Task: estimate the DFT (PBEsol) result for HfZr2C2 [#12] (remark: doubtful: it relaxed to a cell whose proportions differ from the given one's by over 8%).
Answer: volume per atom 15.0 Å3/atom

Task: estimate the HSE06+D3(BJ) result for Ca2PbBr6 [C2/m] (remark: doubtful).
Answer: mh* (harmonic average over directions) 1.314 m0